Crystal, Space group, Theory, Result
GeSe2, "I-42d, no. 122", Boltzmann equation in the hybrid HSE06, "off-diagonal share of the lattice thermal conductivity at 300 K in an HSE06 BTE calculation 1.70 %; κL,max/κL,min at 300 K (HSE06, BTE) 1.24; min. principal κL (300 K, BTE, HSE06) 3.59 W m⁻¹ K⁻¹; avg. phonon linewidth/frequency (300 K, BTE, HSE06) 0.93 %; direction-averaged lattice thermal conductivity κ_lat at 300 K from the HSE06 phonon BTE 3.88 W m⁻¹ K⁻¹; directionally averaged HSE06 κL at 300 K with 20 nm grains 1.59 W m⁻¹ K⁻¹"
NiTiTeO6, "P-31c, no. 163", Boltzmann equation in the hybrid HSE06, "off-diagonal share of the lattice thermal conductivity at 300 K in an HSE06 BTE calculation 5.98 %; avg. phonon linewidth/frequency (300 K, BTE, HSE06) 2.11 %"